Calculated properties

We ran r²SCAN on the (100) surface of In5P3As2 in C2 (14.1 Å film) and found that its mean NN distance is 2.569 Å, its distance between the top and bottom atomic planes of the slab is 14.05 Å and its minimum nearest-neighbour distance is 2.395 Å.
When the (1 1 0) surface of RuH in Fm-3m (film 9.8 angstroms in thickness) is calculated with GGA-PBEsol, the surface energy per unit area is 2.70 J/m².
When a Mn(B)^{0} center in MnB2 in P6/mmm (24-atom simulation cell) is calculated with GGA-PBEsol, the density of states within about 0.4 eV of the Fermi energy is 0.485 states/eV per atom, the spin polarization around the Fermi energy is 1.58 %, the total magnetic moment per cell is 3.58 Bohr magnetons and the maximum atom-resolved spin moment is 1.920 Bohr magnetons.
We ran BEEF-vdW on LaTi2Zn9 in R-3m (remark: doubtful: it includes the strain energy of another functional's geometry) and found that its enthalpy of formation is -0.20 eV per atom.